{"compound": "Y2SSeH2 (11-20) surface", "space_group": "P-3m1, #164", "system": "3.8 Å thick film", "method": "WC", "remark": "doubtful: it includes the strain energy of another functional's geometry", "surface formation energy [J m-2]": 0.88}
{"compound": "MnFe2Ga intermetallic", "space_group": "Fm-3m, #225", "system": "(1 1 0)-oriented surface, 6.0 Å thick film", "method": "HSE06", "remark": "not the ground state; doubtful: it includes the strain energy of another functional's geometry", "surface formation energy [J m-2]": 1.08}
{"compound": "magnesium zinc aluminum germanide Mg3ZnAl3Ge2", "space_group": "P-62m, #189", "system": "(10-10)-oriented surface, 5.8 Å thick film", "method": "PBEsol", "surface formation energy [J m-2]": 0.95}
{"compound": "cobalt zinc germanide Co2ZnGe", "space_group": "P4/mmm, #123", "system": "(1 1 0)-oriented surface, 6.0 Å thick film", "method": "PBEsol", "surface formation energy [J m-2]": 1.60}
{"compound": "Ru5Rh intermetallic", "space_group": "Cm, #8", "system": "(0 1 0)-oriented surface, 5.4 Å thick film", "method": "PET-OMat-S (machine-learned potential)", "surface formation energy [J m-2]": 3.15}
{"compound": "Co2NiGa3", "space_group": "P4/mmm", "system": "(110) surface, 3.9 Å film", "method": "HSE06", "remark": "doubtful: it includes the strain energy of another functional's geometry", "surface formation energy [J m-2]": 0.63}
{"compound": "ordered Mg0.5Zn0.5Se (0 1 0) surface", "space_group": "Pna2_1, #33", "system": "8.2 Å thick film", "method": "r²SCAN", "surface formation energy [J m-2]": 0.42}
{"compound": "yttrium platinum germanide YPt4Ge", "space_group": "Pmma, #51", "system": "(0 0 1)-oriented surface, 13.7 Å thick film", "method": "r²SCAN+SOC", "remark": "doubtful: it includes the strain energy of another functional's geometry", "surface formation energy [J m-2]": 0.98}
{"compound": "Rb2HOBr (0 1 0) surface", "space_group": "P2_1/m, #11", "system": "11.0 Å thick film", "method": "HSE06", "surface formation energy [J m-2]": 0.21}
{"compound": "Ca2YAu2AgIn3 (0 1 0) surface", "space_group": "Amm2, #38", "system": "6.8 Å thick film", "method": "r²SCAN", "surface formation energy [J m-2]": 1.00}
{"compound": "ordered Mg0.5Zn0.5Sc (1 1 0) surface", "space_group": "Fm-3m, #225", "system": "9.7 Å thick film", "method": "PBEsol", "surface formation energy [J m-2]": 1.20}
{"compound": "neptunium chloride NpCl4", "space_group": "I4_1/amd, #141", "system": "(1 1 0)-oriented surface, 14.5 Å thick film", "method": "PBEsol", "surface formation energy [J m-2]": 0.14}
{"compound": "copper gallium silicide Cu7GaSi2", "space_group": "I4/mmm, #139", "system": "(1 0 0)-oriented surface, 5.9 Å thick film", "method": "r²SCAN+SOC", "remark": "doubtful: it includes the strain energy of another functional's geometry", "surface formation energy [J m-2]": 1.26}
{"compound": "Sr3AsSb (1 0 0) surface", "space_group": "Pmmn, #59", "system": "9.5 Å thick film", "method": "PET-OMAD-S+D3(BJ) (machine-learned potential)", "surface formation energy [J m-2]": 1.00}
{"compound": "VPt4Pd2 intermetallic", "space_group": "C2/m, #12", "system": "(1 1 0)-oriented surface, 7.0 Å thick film", "method": "PET-MAD-S 1.6 (machine-learned potential)", "surface formation energy [J m-2]": 1.95}
{"compound": "ordered Cd0.5Hg0.5Se0.5Te0.5 (1 1 0) surface", "space_group": "Pmc2_1, #26", "system": "7.7 Å thick film", "method": "r²SCAN", "surface formation energy [J m-2]": 0.19}
{"compound": "In5NP3As (11-20) surface", "space_group": "R3m, #160", "system": "4.1 Å thick film", "method": "WC", "remark": "doubtful: it includes the strain energy of another functional's geometry", "surface formation energy [J m-2]": 0.47}
{"compound": "Pt2Au3Ag2", "space_group": "C2/m", "system": "(100) surface, 9.5 Å film", "method": "r²SCAN+SOC", "remark": "doubtful: it includes the strain energy of another functional's geometry", "surface formation energy [J m-2]": 1.33}
{"compound": "strontium nickel germanide SrNiGe2", "space_group": "R-3m, #166", "system": "(11-20)-oriented surface, 4.0 Å thick film", "method": "BEEF-vdW", "remark": "doubtful: it includes the strain energy of another functional's geometry", "surface formation energy [J m-2]": 0.81}
{"compound": "platinum boride Pt5B2", "space_group": "C2/c, #15", "system": "(0 0 1)-oriented surface, 11.4 Å thick film", "method": "LDA", "remark": "doubtful: it includes the strain energy of another functional's geometry", "surface formation energy [J m-2]": 2.19}
{"compound": "Pd7Ag2", "space_group": "P-31m", "system": "(11-20) surface, 9.6 Å film", "method": "HSE06", "remark": "doubtful: it includes the strain energy of another functional's geometry", "surface formation energy [J m-2]": 1.33}
{"compound": "MgCu2SiSSe3 (0 1 0) surface", "space_group": "Cm, #8", "system": "11.9 Å thick film", "method": "PET-OMat-S+D3(BJ) (machine-learned potential)", "surface formation energy [J m-2]": 0.80}
{"compound": "hafnium cobalt germanide HfCoGe2", "space_group": "P4/nmm, #129", "system": "(1 0 1)-oriented surface, 10.4 Å thick film", "method": "GAM", "remark": "doubtful: it includes the strain energy of another functional's geometry", "surface formation energy [J m-2]": 1.68}
{"compound": "cesium tantalum oxide Cs3TaO4", "space_group": "I-42m, #121", "system": "(1 0 0)-oriented surface, 9.2 Å thick film", "method": "HSE06", "surface formation energy [J m-2]": 0.31}